Calculations on Hf on Al's site next to N on O's site in rhombohedral LaAlO3 (R-3c) with HSE06 yield a complex binding energy for Fermi energy at mid-gap (positive = bound) of 0.44 eV and a complex binding energy for Fermi energy at the conduction band edge (positive = bound) of 0.44 eV.
With r2SCAN + SOC, we obtain for Mn3Pd12Bi (P4/mmm) a MAE per unit volume of 0.071 MJ/m³ and a magnetic anisotropy ΔE of 0.036 meV per magnetic atom.
Calculations on I-42d MgGeP2(001) on Fd-3m Ge(100) with r2SCAN+rVV10 with HSE06 band edges (remark: this method missed its lab check) yield a CBO (MgGeP2 relative to Ge) of 0.29 eV.
With r2SCAN with HSE06 band edges, we obtain for the Sr_i defect in SrMgSi (Pnma) (under the most favorable growth conditions for the defect) (remark: further charges may be stable) an E_form at the VBM (q = +2) of 2.88 eV, an E_form at the VBM (q = +1) of 3.21 eV and an E_form at the VBM (q = 0) of 3.56 eV.
Calculations on SrIrSi3 (I4mm) with r2SCAN yield a principal component of the electric field gradient at the iridium site of -5.41 ×10²¹ V/m² and an asymmetry parameter η of the Ir EFG tensor of 0.00.
Calculations on ordered Cd0.8Zn0.2Te (R3m) with r2SCAN + SOC (remark: The undoped crystal's own electrons and holes change the coefficient by 10 μV/K or more up to 10¹⁸ per cm³ at 900 K, and the second set's often at heavier doping and lower temperature too. Those values hang on the gap, and on giving electrons and holes the same relaxation time. r2SCAN usually makes a gap too narrow. HSE06 gives these bands a gap of 1.28 eV) yield a Seebeck tensor component Scc at 600 K without doping of -640 μV K⁻¹ and a Seebeck tensor component Scc at 900 K without doping of -391 μV K⁻¹.
With r2SCAN + SOC, we obtain for MnGeOS (P4/nmm) a MAE per unit volume of -0.32 MJ/m³ and a magnetic anisotropy ΔE of -0.13 meV per magnetic atom.
With GW (G0W0@r2SCAN), we obtain for Ca2CuZn2P3 (P63/mmc) a calculated VBM–CBM gap of 1.1 eV.
Calculations on ordered Sn0.5Ge0.5Te (R3m) with r2SCAN+rVV10 yield a root mean square atomic displacement (Sn, ∥ c, 298 K) of 0.134 Å, a u_rms of Sn perpendicular to c at 298 K of 0.128 Å, a root mean square atomic displacement (Ge, ∥ c, 298 K) of 0.131 Å, a u_rms of Ge perpendicular to c at 298 K of 0.122 Å, a root mean square atomic displacement (Te, ∥ c, 298 K) of 0.138 Å and a u_rms of Te perpendicular to c at 298 K of 0.112 Å.
Calculations on the 197Au Mössbauer parameters of TlAuI6 (P-1) with r2SCAN+rVV10 yield a QS(Au) of 1.04 mm/s, a principal component of the electric field gradient at the gold site of 9.53 ×10²¹ V/m² and an asymmetry parameter η of the Au EFG tensor of 0.43.
Calculations on RhIrPt (I4mm) with r2SCAN yield a principal component of the electric field gradient at the iridium site of 0.69 ×10²¹ V/m², an asymmetry parameter η of the Ir EFG tensor of 0.00, an absolute value of the nuclear quadrupole coupling constant of iridium of 13.7 MHz and a highest Ir NQR frequency of 6.84 MHz.
Calculations on TlTcBr6 (C2/m) with r2SCAN + SOC yield an orbital moment μL of Tc for b-axis magnetisation of 0.027 μ_B and a Tc orbital magnetic moment (spin quantization axis along [101]) of 0.034 μ_B.